Mg2SeTe (space group I-42d, No. 122), biaxial ε∥ = -2.4%, (001) plane by r2SCAN -> lowest optical-branch frequency at the BZ center (negative for an imaginary mode) 63.34 cm^-1, average high-frequency dielectric constant 4.686, directionally averaged long-wavelength refractive index 2.165, optical anisotropy Δn (ne − no) 0.018
Hf2PtS4Se2 (space group P3m1, No. 156) by rVV10 -> lowest optical-branch frequency at the BZ center (negative for an imaginary mode) 20.67 cm^-1
SrAgLiGe2 (space group I-4m2) by r2SCAN -> lowest optical-branch frequency at the BZ center (negative for an imaginary mode) 82.54 cm^-1
Sn2Cd3SeTe4 (space group R-3m, No. 166) by rVV10 -> lowest optical-branch frequency at the BZ center (negative for an imaginary mode) 25.11 cm^-1
GeZr3C3Sn (space group Amm2), on the lattice of GeTa3C3Sn by PBEsol -> lowest optical-branch frequency at the BZ center (negative for an imaginary mode) -44.83 cm^-1
Cd2GeSiAs4 (space group I-4, No. 82), under an applied pressure of 3 GPa by r2SCAN -> lowest optical-branch frequency at the BZ center (negative for an imaginary mode) 43.64 cm^-1
Co2Si (space group Fm-3m), +2% biaxial strain in the (001) plane, other dimensions held by HSE06 -> lowest optical-branch frequency at the BZ center (negative for an imaginary mode) 260.8 cm^-1
CdZn2Te3 (space group P3m1, No. 156) by HSE06 -> lowest optical-branch frequency at the BZ center (negative for an imaginary mode) 32.85 cm^-1
PdPtBr6 (space group R-3) by PBEsol (remark: doubtful: a missing or small moment may come from starting with too little spin, or none) -> lowest optical-branch frequency at the BZ center (negative for an imaginary mode) 53.58 cm^-1
double perovskite Ba2ScTaO6 by r2SCAN -> lowest optical-branch frequency at the BZ center (negative for an imaginary mode) 113.1 cm^-1, average high-frequency dielectric constant 4.552, directionally averaged long-wavelength refractive index 2.134, optical anisotropy Δn (ne − no) 0.000
Mg3Sb2O8 (space group R-3m, No. 166) by PBEsol -> lowest optical-branch frequency at the BZ center (negative for an imaginary mode) 115.0 cm^-1, average high-frequency dielectric constant 3.865, directionally averaged long-wavelength refractive index 1.966, optical anisotropy Δn (ne − no) 0.091
VZn7 (space group Fm-3m, No. 225) by PBEsol -> lowest optical-branch frequency at the BZ center (negative for an imaginary mode) 65.52 cm^-1, dimensionless electron–phonon coupling λel-ph 0.215, electronic mean free path at room temperature 16.18 nm
theta-alumina, (001) in-plane biaxial strain of +2%, no out-of-plane cell relaxation by r2SCAN -> lowest optical-branch frequency at the BZ center (negative for an imaginary mode) 197.9 cm^-1, average high-frequency dielectric constant 2.990, directionally averaged long-wavelength refractive index 1.729 [experiment: unstrained Al2O3 (corundum, R-3c): refractive index = 1.768 (at 589.3 nm, birefringent); unstrained Al2O3 (phase not stated): electronic permittivity = 3.1 (square of refractive index)]
Cu2ZnSnS3Se (space group P1, No. 1) by r2SCAN -> lowest optical-branch frequency at the BZ center (negative for an imaginary mode) 70.42 cm^-1
Zr2GaAl3 (space group R-3m, No. 166) by PET-MAD-S 1.6 (machine-learned potential) -> lowest optical-branch frequency at the BZ center (negative for an imaginary mode) 123.4 cm^-1
half-Heusler ScPdSb (space group F-43m, No. 216) by PET-OMat-S (machine-learned potential) -> lowest optical-branch frequency at the BZ center (negative for an imaginary mode) 160.5 cm^-1
ZrSSe (space group P21/m, No. 11), biaxial ε∥ = -0.75%, (100) plane by PET-OMAD-S+D3(BJ) (machine-learned potential) -> lowest optical-branch frequency at the BZ center (negative for an imaginary mode) 80.97 cm^-1
β-lead dioxide, biaxial ε∥ = +0.5%, (110) plane by SG4 -> lowest optical-branch frequency at the BZ center (negative for an imaginary mode) 28.89 cm^-1
tetragonal yttrium dicarbide (space group I4/mmm, No. 139) by LDA -> lowest optical-branch frequency at the BZ center (negative for an imaginary mode) 354.4 cm^-1
GeSiS2Se2 (space group C2, No. 5) by PBEsol -> lowest optical-branch frequency at the BZ center (negative for an imaginary mode) 57.11 cm^-1, average high-frequency dielectric constant 6.700, lattice thermal conductivity at room temperature, averaged over x, y and z 3.958 W/(m K), average lattice thermal conductivity of the isotopically pure crystal at room temperature 4.059 W/(m K), directionally averaged long-wavelength refractive index 2.588
Ca2HfSe4 (space group I4/mmm, No. 139) by PBEsol -> lowest optical-branch frequency at the BZ center (negative for an imaginary mode) -86.73 cm^-1
RbCO3 (space group R-3c), -3.6% biaxial strain in the (11-20) plane by r2SCAN -> lowest optical-branch frequency at the BZ center (negative for an imaginary mode) -33.84 cm^-1
TaMo5 (space group P2/m, No. 10), uniaxially strained by +2% along [100] by r2SCAN -> lowest optical-branch frequency at the BZ center (negative for an imaginary mode) 159.0 cm^-1
CdZn4SSe4 (space group I-4m2, No. 119) by PET-OMat-S (machine-learned potential) -> lowest optical-branch frequency at the BZ center (negative for an imaginary mode) 42.00 cm^-1
Ga5AlN6 (space group Pmm2) by PBEsol -> lowest optical-branch frequency at the BZ center (negative for an imaginary mode) 105.3 cm^-1, average high-frequency dielectric constant 5.705, directionally averaged long-wavelength refractive index 2.388
HfIn3N4 (space group Pm-3m, No. 221), (110) in-plane biaxial strain of +1.6%, no out-of-plane cell relaxation by MACE-MPA-0 (machine-learned potential) -> lowest optical-branch frequency at the BZ center (negative for an imaginary mode) -84.74 cm^-1
Sc2RuPt (space group P4/mmm, No. 123), biaxial ε∥ = +3%, (100) plane by PBEsol -> lowest optical-branch frequency at the BZ center (negative for an imaginary mode) 115.1 cm^-1
KNa2TlBrCl3 (space group Pm, No. 6), (001) in-plane biaxial strain of +3%, no out-of-plane cell relaxation by r2SCAN -> lowest optical-branch frequency at the BZ center (negative for an imaginary mode) 44.42 cm^-1
HgGaBr4 (space group P-1, No. 2), with the lattice vectors of HgGaCl4 by rVV10 -> lowest optical-branch frequency at the BZ center (negative for an imaginary mode) 25.23 cm^-1
Zr2Tl (space group I4/mmm, No. 139) by PBEsol -> lowest optical-branch frequency at the BZ center (negative for an imaginary mode) 127.0 cm^-1
Li3N (space group Pm-3m), +3% uniaxial strain along [001] by PBEsol -> lowest optical-branch frequency at the BZ center (negative for an imaginary mode) 254.4 cm^-1, lattice thermal conductivity at room temperature, averaged over x, y and z 18.91 W/(m K), κ_lat ⊥ c at room temperature 19.13 W/(m K), c-axis component of the lattice thermal conductivity tensor at room temperature 18.46 W/(m K), average lattice thermal conductivity of the isotopically pure crystal at room temperature 19.82 W/(m K)
In2SnBi2 (space group C2/m, No. 12), biaxial ε∥ = -0.5%, (100) plane by PBEsol -> lowest optical-branch frequency at the BZ center (negative for an imaginary mode) 21.11 cm^-1